Simulation summary

Si2N2O (space group Cmc21), Bi on Si's site, in its lowest form at each charge by DFT-HSE06 (remark: not checked against measurements) → change in charged-state formation energy at E_F = VBM, q = +1, hydrostatic ΔV/V = -1.5% 113 meV, change in charged-state formation energy at E_F = VBM, q = +1, hydrostatic ΔV/V = +1.5% -144 meV, formation enthalpy change of the defect in charge state +1 with -2% equibiaxial strain in the (001) plane, Fermi energy at the valence-band edge 166 meV, formation enthalpy change of the defect in charge state +1 with +2% equibiaxial strain in the (001) plane, Fermi energy at the valence-band edge -413 meV, ΔE^f (q = +1, E_F = E_v, σ ∥ [100], ε = -1%) 54 meV, ΔE^f (q = +1, E_F = E_v, σ ∥ [100], ε = +1%) -65 meV
monoclinic HfO2, complex of Sc replacing Hf and W replacing Hf, lowest formation energy configuration for each q by DFT-HSE06 (remark: the supercell may bias an open shell's anisotropy; not checked against measurements) → ΔE_f (q = 0) at a hydrostatic volume change ΔV/V_0 = -1.5% -89 meV, ΔE_f (q = 0) at a hydrostatic volume change ΔV/V_0 = +1.5% 92 meV, strain-induced shift in formation energy under -2% in-plane biaxial strain on (001), charge state q = 0 -211 meV, strain-induced shift in formation energy under +2% in-plane biaxial strain on (001), charge state q = 0 160 meV, ΔE_f (q = 0) at -1% strain under uniaxial stress along [100] -28 meV, ΔE_f (q = 0) at +1% strain under uniaxial stress along [100] 29 meV
θ-Al2O3 (space group C2/m), Hf on Al's site next to Si on Al's site, in its lowest form at each charge by DFT-HSE06 (remark: not checked against measurements) → ΔE_f (q = 0) at a hydrostatic volume change ΔV/V_0 = -1.5% 252 meV, ΔE_f (q = 0) at a hydrostatic volume change ΔV/V_0 = +1.5% -249 meV, strain-induced shift in formation energy under -2% in-plane biaxial strain on (001), charge state q = 0 240 meV, strain-induced shift in formation energy under +2% in-plane biaxial strain on (001), charge state q = 0 -180 meV, ΔE_f (q = 0) at -1% strain under uniaxial stress along [100] -43 meV, ΔE_f (q = 0) at +1% strain under uniaxial stress along [100] 47 meV
bixbyite In2O3, complex of C replacing O and W replacing In, lowest formation energy configuration for each q by DFT-HSE06 (remark: not checked against measurements) → change in charged-state formation energy at E_F = VBM, q = +1, hydrostatic ΔV/V = -1.5% -19 meV, change in charged-state formation energy at E_F = VBM, q = +1, hydrostatic ΔV/V = +1.5% 16 meV, formation energy relative to the unstrained crystal at -2% biaxial strain in the (001) plane, most stable orientation, defect charge +1, Fermi energy at the valence band edge -11 meV, formation energy relative to the unstrained crystal at +2% biaxial strain in the (001) plane, most stable orientation, defect charge +1, Fermi energy at the valence band edge 49 meV, change in defect formation energy at -1% strain under uniaxial stress along [110] for charge state +1, most favorable orientation, Fermi level at the VBM -17 meV, change in defect formation energy at +1% strain under uniaxial stress along [110] for charge state +1, most favorable orientation, Fermi level at the VBM -12 meV
alpha-quartz SiO2 (space group P3_221), complex of C replacing O and Hf replacing Si, lowest formation energy configuration for each q by DFT-HSE06 (remark: the pair may not be bound; the supercell may bias an open shell's anisotropy; not checked against measurements) → ΔE_f (q = 0) at a hydrostatic volume change ΔV/V_0 = -1.5% 101 meV, ΔE_f (q = 0) at a hydrostatic volume change ΔV/V_0 = +1.5% -96 meV, strain-induced shift in formation energy under -2% in-plane biaxial strain on (001), charge state q = 0 264 meV, strain-induced shift in formation energy under +2% in-plane biaxial strain on (001), charge state q = 0 -236 meV, change in defect formation energy at -1% strain under uniaxial stress along [100] for charge state 0, most favorable orientation -12 meV, change in defect formation energy at +1% strain under uniaxial stress along [100] for charge state 0, most favorable orientation -108 meV
ZnSe, Cl replacing Se, lowest formation energy configuration for each q by DFT-HSE06 (remark: not checked against measurements) → change in charged-state formation energy at E_F = VBM, q = +1, hydrostatic ΔV/V = -1.5% 32 meV, change in charged-state formation energy at E_F = VBM, q = +1, hydrostatic ΔV/V = +1.5% -34 meV, formation enthalpy change of the defect in charge state +1 with -2% equibiaxial strain in the (001) plane, Fermi energy at the valence-band edge 88 meV, formation enthalpy change of the defect in charge state +1 with +2% equibiaxial strain in the (001) plane, Fermi energy at the valence-band edge 52 meV, ΔE^f (q = +1, E_F = E_v, σ ∥ [110], ε = -1%) 53 meV, ΔE^f (q = +1, E_F = E_v, σ ∥ [110], ε = +1%) 15 meV
MgO, complex of Al replacing Mg and Li replacing Mg, lowest formation energy configuration for each q by DFT-HSE06 (remark: the supercell may bias an open shell's anisotropy; not checked against measurements) → change in charged-state formation energy at E_F = VBM, q = +1, hydrostatic ΔV/V = -1.5% -58 meV, change in charged-state formation energy at E_F = VBM, q = +1, hydrostatic ΔV/V = +1.5% 52 meV, formation energy relative to the unstrained crystal at +2% biaxial strain in the (001) plane, most stable orientation, defect charge +1, Fermi energy at the valence band edge 84 meV, change in defect formation energy at -1% strain under uniaxial stress along [110] for charge state +1, most favorable orientation, Fermi level at the VBM -4 meV, change in defect formation energy at +1% strain under uniaxial stress along [110] for charge state +1, most favorable orientation, Fermi level at the VBM 52 meV
AlN, complex of Ca replacing Al and Si replacing Al, lowest formation energy configuration for each q by DFT-HSE06 (remark: not checked against measurements) → ΔE_f (q = 0) at a hydrostatic volume change ΔV/V_0 = -1.5% 173 meV, ΔE_f (q = 0) at a hydrostatic volume change ΔV/V_0 = +1.5% -169 meV, strain-induced shift in formation energy under -2% in-plane biaxial strain on (001), charge state q = 0 425 meV, strain-induced shift in formation energy under +2% in-plane biaxial strain on (001), charge state q = 0 -451 meV, change in defect formation energy at -1% strain under uniaxial stress along [100] for charge state 0, most favorable orientation 64 meV, change in defect formation energy at +1% strain under uniaxial stress along [100] for charge state 0, most favorable orientation -103 meV
GaN, complex of Li replacing Ga and an interstitial Li atom, lowest formation energy configuration for each q by DFT-HSE06 (remark: not checked against measurements) → change in charged-state formation energy at E_F = VBM, q = +1, hydrostatic ΔV/V = -1.5% 131 meV, change in charged-state formation energy at E_F = VBM, q = +1, hydrostatic ΔV/V = +1.5% -135 meV, formation enthalpy change of the defect in charge state +1 with -2% equibiaxial strain in the (001) plane, Fermi energy at the valence-band edge 358 meV, formation enthalpy change of the defect in charge state +1 with +2% equibiaxial strain in the (001) plane, Fermi energy at the valence-band edge -260 meV, change in defect formation energy at -1% strain under uniaxial stress along [100] for charge state +1, most favorable orientation, Fermi level at the VBM 93 meV, change in defect formation energy at +1% strain under uniaxial stress along [100] for charge state +1, most favorable orientation, Fermi level at the VBM -34 meV
diamond cubic Si (space group Fd-3m), Se on Si's site next to interstitial O, in its lowest form at each charge by DFT-HSE06 → ΔE_f (q = 0) at a hydrostatic volume change ΔV/V_0 = -1.5% 137 meV, ΔE_f (q = 0) at a hydrostatic volume change ΔV/V_0 = +1.5% -138 meV, strain-induced change in formation energy of the defect in charge state 0, most favourable orientation, (001) biaxial strain of -2% 90 meV, strain-induced change in formation energy of the defect in charge state 0, most favourable orientation, (001) biaxial strain of +2% -323 meV, change in defect formation energy at -1% strain under uniaxial stress along [110] for charge state 0, most favorable orientation 6 meV, change in defect formation energy at +1% strain under uniaxial stress along [110] for charge state 0, most favorable orientation -119 meV
4H-SiC (space group P6_3mc), complex of Sc replacing Si and an interstitial O atom, lowest formation energy configuration for each q by DFT-HSE06 (remark: not checked against measurements) → change in charged-state formation energy at E_F = VBM, q = -1, hydrostatic ΔV/V = -1.5% 418 meV, change in charged-state formation energy at E_F = VBM, q = -1, hydrostatic ΔV/V = +1.5% -409 meV, formation enthalpy change of the defect in charge state -1 with -2% equibiaxial strain in the (001) plane, Fermi energy at the valence-band edge 1302 meV, formation enthalpy change of the defect in charge state -1 with +2% equibiaxial strain in the (001) plane, Fermi energy at the valence-band edge -1420 meV, change in defect formation energy at -1% strain under uniaxial stress along [100] for charge state -1, most favorable orientation, Fermi level at the VBM 73 meV, change in defect formation energy at +1% strain under uniaxial stress along [100] for charge state -1, most favorable orientation, Fermi level at the VBM -368 meV
Ge, Pd at a substitutional site, lowest formation energy configuration for each q by DFT-HSE06 (remark: the spin is unsure) → ΔE_f (q = 0) at a hydrostatic volume change ΔV/V_0 = -1.5% -14 meV, ΔE_f (q = 0) at a hydrostatic volume change ΔV/V_0 = +1.5% 12 meV, strain-induced change in formation energy of the defect in charge state 0, most favourable orientation, (001) biaxial strain of -2% -361 meV, strain-induced change in formation energy of the defect in charge state 0, most favourable orientation, (001) biaxial strain of +2% -130 meV, change in defect formation energy at -1% strain under uniaxial stress along [110] for charge state 0, most favorable orientation -81 meV, change in defect formation energy at +1% strain under uniaxial stress along [110] for charge state 0, most favorable orientation -63 meV
cubic ZnS, Ag replacing Zn, lowest formation energy configuration for each q by DFT-HSE06 (remark: not checked against measurements) → change in charged-state formation energy at E_F = VBM, q = -1, hydrostatic ΔV/V = -1.5% 50 meV, change in charged-state formation energy at E_F = VBM, q = -1, hydrostatic ΔV/V = +1.5% -50 meV, formation energy relative to the unstrained crystal at -2% biaxial strain in the (001) plane, most stable orientation, defect charge -1, Fermi energy at the valence band edge -11 meV, formation energy relative to the unstrained crystal at +2% biaxial strain in the (001) plane, most stable orientation, defect charge -1, Fermi energy at the valence band edge -155 meV, change in defect formation energy at -1% strain under uniaxial stress along [110] for charge state -1, most favorable orientation, Fermi level at the VBM -30 meV, change in defect formation energy at +1% strain under uniaxial stress along [110] for charge state -1, most favorable orientation, Fermi level at the VBM -40 meV
face-centered cubic Co, Nb at a substitutional site by RPBE (remark: this method missed its lab check) → change in defect formation energy at -1.5% volumetric strain under hydrostatic deformation 111 meV, change in defect formation energy at +1.5% volumetric strain under hydrostatic deformation -106 meV, formation energy shift under -2% in-plane biaxial strain on (111) 223 meV, formation energy shift under +2% in-plane biaxial strain on (111) -196 meV, ΔE_f at -1% strain under uniaxial stress along [100] 20 meV, ΔE_f at +1% strain under uniaxial stress along [100] -19 meV
cubic diamond (C), Mg–vacancy pair, lowest formation energy configuration for each q by DFT-HSE06 → change in charged-state formation energy at E_F = VBM, q = -2, hydrostatic ΔV/V = -1.5% 281 meV, change in charged-state formation energy at E_F = VBM, q = -2, hydrostatic ΔV/V = +1.5% -285 meV, formation energy relative to the unstrained crystal at -2% biaxial strain in the (001) plane, most stable orientation, defect charge -2, Fermi energy at the valence band edge 318 meV, formation energy relative to the unstrained crystal at +2% biaxial strain in the (001) plane, most stable orientation, defect charge -2, Fermi energy at the valence band edge -1222 meV, change in defect formation energy at -1% strain under uniaxial stress along [110] for charge state -2, most favorable orientation, Fermi level at the VBM -33 meV, change in defect formation energy at +1% strain under uniaxial stress along [110] for charge state -2, most favorable orientation, Fermi level at the VBM -387 meV
monoclinic ZrO2, complex of Ge replacing Zr and La replacing Zr, lowest formation energy configuration for each q by DFT-HSE06 (remark: the pair may not be bound; not checked against measurements) → change in charged-state formation energy at E_F = VBM, q = -3, hydrostatic ΔV/V = -1.5% 512 meV, change in charged-state formation energy at E_F = VBM, q = -3, hydrostatic ΔV/V = +1.5% -489 meV, formation enthalpy change of the defect in charge state -3 with -2% equibiaxial strain in the (001) plane, Fermi energy at the valence-band edge 748 meV, formation enthalpy change of the defect in charge state -3 with +2% equibiaxial strain in the (001) plane, Fermi energy at the valence-band edge -740 meV, ΔE^f (q = -3, E_F = E_v, σ ∥ [100], ε = -1%) 247 meV, ΔE^f (q = -3, E_F = E_v, σ ∥ [100], ε = +1%) -253 meV
zinc-blende BN, complex of Be replacing B and the N vacancy, lowest formation energy configuration for each q by DFT-HSE06 (remark: not checked against measurements) → change in charged-state formation energy at E_F = VBM, q = +1, hydrostatic ΔV/V = -1.5% 126 meV, change in charged-state formation energy at E_F = VBM, q = +1, hydrostatic ΔV/V = +1.5% -134 meV, formation energy relative to the unstrained crystal at -2% biaxial strain in the (001) plane, most stable orientation, defect charge +1, Fermi energy at the valence band edge 309 meV, formation energy relative to the unstrained crystal at +2% biaxial strain in the (001) plane, most stable orientation, defect charge +1, Fermi energy at the valence band edge -147 meV, change in defect formation energy at -1% strain under uniaxial stress along [110] for charge state +1, most favorable orientation, Fermi level at the VBM 86 meV, change in defect formation energy at +1% strain under uniaxial stress along [110] for charge state +1, most favorable orientation, Fermi level at the VBM -58 meV
CdTe, Cd vacancy, lowest formation energy configuration for each q by DFT-HSE06 (remark: not checked against measurements) → ΔE_f (q = 0) at a hydrostatic volume change ΔV/V_0 = -1.5% -32 meV, ΔE_f (q = 0) at a hydrostatic volume change ΔV/V_0 = +1.5% 11 meV, strain-induced change in formation energy of the defect in charge state 0, most favourable orientation, (001) biaxial strain of -2% -148 meV, strain-induced change in formation energy of the defect in charge state 0, most favourable orientation, (001) biaxial strain of +2% -51 meV, change in defect formation energy at -1% strain under uniaxial stress along [110] for charge state 0, most favorable orientation -50 meV, change in defect formation energy at +1% strain under uniaxial stress along [110] for charge state 0, most favorable orientation -11 meV
zircon-type HfSiO4, Co replacing Hf, lowest formation energy configuration for each q by DFT-HSE06 (remark: the supercell may bias an open shell's anisotropy; not checked against measurements) → change in charged-state formation energy at E_F = VBM, q = -2, hydrostatic ΔV/V = -1.5% 63 meV, change in charged-state formation energy at E_F = VBM, q = -2, hydrostatic ΔV/V = +1.5% -82 meV, formation enthalpy change of the defect in charge state -2 with -2% equibiaxial strain in the (001) plane, Fermi energy at the valence-band edge -53 meV, formation enthalpy change of the defect in charge state -2 with +2% equibiaxial strain in the (001) plane, Fermi energy at the valence-band edge -101 meV, change in defect formation energy at -1% strain under uniaxial stress along [100] for charge state -2, most favorable orientation, Fermi level at the VBM -14 meV, change in defect formation energy at +1% strain under uniaxial stress along [100] for charge state -2, most favorable orientation, Fermi level at the VBM -22 meV
zinc-blende GaAs (space group F-43m), Mg on Ga's site next to interstitial Li, in its lowest form at each charge by DFT-HSE06 → ΔE_f (q = 0) at a hydrostatic volume change ΔV/V_0 = -1.5% 98 meV, ΔE_f (q = 0) at a hydrostatic volume change ΔV/V_0 = +1.5% -96 meV, strain-induced change in formation energy of the defect in charge state 0, most favourable orientation, (001) biaxial strain of -2% 130 meV, strain-induced change in formation energy of the defect in charge state 0, most favourable orientation, (001) biaxial strain of +2% -157 meV, change in defect formation energy at -1% strain under uniaxial stress along [110] for charge state 0, most favorable orientation 26 meV, change in defect formation energy at +1% strain under uniaxial stress along [110] for charge state 0, most favorable orientation -39 meV
monoclinic Ga2O3, complex of Ge replacing Ga and Zn replacing Ga, lowest formation energy configuration for each q by DFT-HSE06 (remark: the supercell may bias an open shell's anisotropy; not checked against measurements) → change in charged-state formation energy at E_F = VBM, q = +1, hydrostatic ΔV/V = -1.5% 53 meV, change in charged-state formation energy at E_F = VBM, q = +1, hydrostatic ΔV/V = +1.5% -55 meV, formation enthalpy change of the defect in charge state +1 with -2% equibiaxial strain in the (001) plane, Fermi energy at the valence-band edge 154 meV, formation enthalpy change of the defect in charge state +1 with +2% equibiaxial strain in the (001) plane, Fermi energy at the valence-band edge -106 meV, ΔE^f (q = +1, E_F = E_v, σ ∥ [100], ε = -1%) 46 meV, ΔE^f (q = +1, E_F = E_v, σ ∥ [100], ε = +1%) -47 meV
rhombohedral perovskite AlLaO3, complex of Mg replacing Al and an interstitial H atom, lowest formation energy configuration for each q by DFT-HSE06 (remark: rough, as the host's stress is far from linear; not checked against measurements) → change in charged-state formation energy at E_F = VBM, q = -2, hydrostatic ΔV/V = -1.5% 285 meV, change in charged-state formation energy at E_F = VBM, q = -2, hydrostatic ΔV/V = +1.5% -285 meV, formation enthalpy change of the defect in charge state -2 with +2% equibiaxial strain in the (001) plane, Fermi energy at the valence-band edge -781 meV, change in defect formation energy at -1% strain under uniaxial stress along [100] for charge state -2, most favorable orientation, Fermi level at the VBM -167 meV